Computed values

formula & space group & system & method & result \\
\hline
Y5NiAu4 & P4/mmm & (101) surface, 13.8 Å film & PBEsol & work function 3.57 eV \\
Ga₃Co₄Mg & R3̄m & Ge incorporated on the Ga sublattice (8-fold site), 1 out of 12 & HSE06 & density of states within about 0.4 eV of the Fermi level 0.168 states/eV per atom \\
BaSr2Mn2Si4O14 & C2 & neutral Si vacancy (site 1 of 2), 46-atom cell & PBEsol+DMFT & largest lasting moment of a d shell in the paramagnet 3.355 μB; largest instantaneous moment of a d shell 3.547 μB \\
Cu₂CaSi & R3̄m & - & PBEsol & elastic constant C13 24.10 GPa; elastic constant C33 99.08 GPa; elastic constant C44 18.40 GPa; Poisson's ratio (Hill average) 0.272; longitudinal speed of sound in a polycrystal 5.219 km/s; transverse speed of sound in a polycrystal 2.919 km/s \\